Computed values

| Formula | Space group | Functional | Bulk modulus B [GPa] |
|---|---|---|---|
| Ba3Sc2S6 | I4/mmm | r²SCAN+rVV10 | 55 |